Computed values

At the an optimally tuned hybrid (PBE-based, with a spin-orbit correction) level, Sr₄Hf₃O₁₀ (space group I4/mmm) shows a computed energy difference ΔEg between the smallest direct and fundamental band gaps using the optimally tuned (OT) hybrid of 0.16 eV.

According to DFT-r2SCAN, CaAu6Bi2 (space group P3m1) has a density of 14.13 g/cc, an energy relative to competing phases of 28 meV per atom, a crystal binding energy relative to isolated atoms of 3.27 eV/atom and a density of states at the Fermi energy of 0.29 per eV per atom.